Computed values

We ran r²SCAN on P2Te2O9 (Cc) and found that its average linear coefficient of thermal expansion (CTE) at 100 K is 5.4 ppm/K, its average linear coefficient of thermal expansion (CTE) at 200 K is 8.3 ppm/K, its average linear coefficient of thermal expansion (CTE) at 300 K is 9.7 ppm/K, its average linear coefficient of thermal expansion (CTE) at 400 K is 10.6 ppm/K, its average linear coefficient of thermal expansion (CTE) at 500 K is 11.1 ppm/K and its average linear coefficient of thermal expansion (CTE) at 700 K is 11.6 ppm/K.
When PbBi2Po2S2 (R-3m) is calculated with r2SCAN+rVV10, the phonon cut-off frequency ν_max is 229 cm-1, the average phonon frequency ⟨ω⟩ is 96 cm-1, the equivalent Debye temperature for the first phonon frequency moment is 183 K, the max. phononic bandgap width is 0 cm-1, the zero-point energy is 17.8 meV per atom and the c_V(298 K) is 0.154 J g⁻¹ K⁻¹.
When Li3NdSb2 (P-3m1) is calculated with r2SCAN + spin-orbit coupling (remark: The undoped crystal's own electrons and holes change the coefficient by 10 μV/K or more up to 10¹⁹ per cm³ at 300 K, up to 10²⁰ at 600 K and up to 10²⁰ at 900 K, and the second set's often at heavier doping and lower temperature too. Those values, of which some even have their sign reversed, hang on the overlap, and on giving electrons and holes the same relaxation time. r2SCAN can close a real gap. In the DFT code and without spin-orbit coupling, HSE06 gives these bands a gap of 0.07 eV), the 300 K intrinsic carrier concentration is 3.4e+19 cm^-3, the 600 K intrinsic carrier concentration is 5.5e+19 cm^-3 and the 900 K intrinsic carrier concentration is 8.7e+19 cm^-3.
When delafossite CuScO2 (R-3m) is calculated with r²SCAN, the valence band edge slope dE_v/dT at 300 K with fixed lattice parameters is 0.05 meV/K, the VBM ZPR (fixed lattice) is 118 meV and the valence band edge shift at 300 K (fixed lattice) is 122 meV.